crystal & symmetry & case & functional & remark & total magnetic moment per atom [μB per atom] \\
\hline
monoclinic Cr3Rh4 & C2/m & (100) surface plane, 8.2 Å film & DFT-r2SCAN & doubtful & 0.51 \\
tetragonal MnSn2 & I4/mcm & - & BEEF-vdW & - & 0.86 \\